Simulation summary

Q: What does LDA give for the (100) surface of Ga8Al3 (space group C2/m) (4.3 Å film) (remark: doubtful: it includes the strain energy of another functional's geometry)?
A: The γ_surf is 0.83 J m⁻².

Q: What does LDA give for the (100) surface of Sr2SnSb2 (space group P4/mbm) (4.1 Å film) (remark: doubtful: it includes the strain energy of another functional's geometry)?
A: The γ_surf is 0.68 J m⁻².

Q: What does r2SCAN give for the (110) surface of tetragonal Ca₃Pd₂Ag (space group P4/mmm) (slab thickness = 5.0 Å)?
A: The γ_surf is 0.68 J m⁻².

Q: What does HSE06 give for the (100) surface of monoclinic IrCu (space group C2/m) (slab thickness = 4.3 Å) (remark: doubtful: it includes the strain energy of another functional's geometry)?
A: The γ_surf is 1.82 J m⁻².

Q: What does PBEsol give for the (110) surface of tetragonal CoNiCu₃ (space group I4mm) (slab thickness = 7.0 Å)?
A: The γ_surf is 2.24 J m⁻².

Q: What does PBEsol give for the (100) surface of Mn4FeNi5 (space group C2/m) (11.5 Å film)?
A: The γ_surf is 2.25 J m⁻².

Task: estimate the HSE03+SOC result for the (110) surface of tetragonal Mg₂AuSn (space group P4/mmm) (slab thickness = 6.9 Å) (remark: doubtful: it includes the strain energy of another functional's geometry).
Answer: γ_surf 0.69 J m⁻²

Q: What does N12 give for the (101) surface of La2Hf2O5Se2 (space group I4/mmm) (12.0 Å film) (remark: doubtful: it includes the strain energy of another functional's geometry)?
A: The γ_surf is 0.87 J m⁻².

Task: estimate the HISS result for the (101̄0) surface of hexagonal HfPdSi (space group P6̄2m) (slab thickness = 7.6 Å) (remark: doubtful: it includes the strain energy of another functional's geometry).
Answer: γ_surf 2.12 J m⁻²

Q: What does r2SCAN give for the (11-20) surface of KIrS2 (space group R-3m) (7.4 Å film)?
A: The γ_surf is 0.92 J m⁻².

Task: estimate the LDA result for the (311) surface of L12 TiIr₃ (space group Pm3̄m) (slab thickness = 6.9 Å) (remark: doubtful: it includes the strain energy of another functional's geometry).
Answer: γ_surf 3.55 J m⁻²

Q: What does HSE06 give for the (110) surface of tetragonal ScHfN₂ (space group P4/mmm) (slab thickness = 9.0 Å) (remark: doubtful: it includes the strain energy of another functional's geometry)?
A: The γ_surf is 1.49 J m⁻².

Task: estimate the LDA result for the (110) surface of tetragonal Ta₅Mo₄ (space group I4/mmm) (slab thickness = 13.6 Å) (remark: doubtful: it includes the strain energy of another functional's geometry).
Answer: γ_surf 3.14 J m⁻²

Task: estimate the PBEsol result for the (112̄0) surface of trigonal NiCu₅ (space group P3̄m1) (slab thickness = 5.0 Å).
Answer: γ_surf 2.11 J m⁻²

Task: estimate the PBEsol result for the (112̄0) surface of trigonal NiAuSnBi (space group P3m1) (slab thickness = 8.4 Å).
Answer: γ_surf 0.87 J m⁻²

Q: What does HSE12s give for the (101̄0) surface of hexagonal BaCu₂Si (space group P6₃/mmc) (slab thickness = 10.7 Å) (remark: doubtful: it includes the strain energy of another functional's geometry)?
A: The γ_surf is 0.91 J m⁻².

Task: estimate the GAM result for the (0001) surface of hexagonal RuRh₃ (space group P6₃/mmc) (slab thickness = 8.6 Å) (remark: doubtful: it includes the strain energy of another functional's geometry).
Answer: γ_surf 2.07 J m⁻²

Task: estimate the r2SCAN result for the (010) surface of orthorhombic HfPtSi₂ (space group Pmn2₁) (slab thickness = 11.4 Å).
Answer: γ_surf 1.80 J m⁻²

Task: estimate the SOGGA result for the (110) surface of LaYAg2 (space group Fm-3m) (5.2 Å film) (remark: doubtful: it includes the strain energy of another functional's geometry).
Answer: γ_surf 0.99 J m⁻²

Task: estimate the vdW-DF2 result for the (100) surface of tetragonal Fe₂PtNi (space group I4̄m2) (slab thickness = 3.7 Å) (remark: doubtful: it includes the strain energy of another functional's geometry).
Answer: γ_surf 1.89 J m⁻²

Task: estimate the PBEsol result for the (101̄0) surface of trigonal BaCoO₂ (space group P3₁21) (slab thickness = 6.6 Å).
Answer: γ_surf 0.77 J m⁻²

Task: estimate the r2SCAN+D3(BJ)-ATM result for the (101) surface of Y3CuZn2 (space group P4/mmm) (6.6 Å film).
Answer: γ_surf 1.48 J m⁻²

Q: What does PBEsol give for the (010) surface of monoclinic Cu₂InSeS₂ (space group Cc) (slab thickness = 17.4 Å)?
A: The γ_surf is 0.56 J m⁻².

Task: estimate the LDA result for the (110) surface of cubic MgPd₂Ga (space group Fm3̄m) (slab thickness = 4.4 Å) (remark: doubtful: it includes the strain energy of another functional's geometry).
Answer: γ_surf 1.27 J m⁻²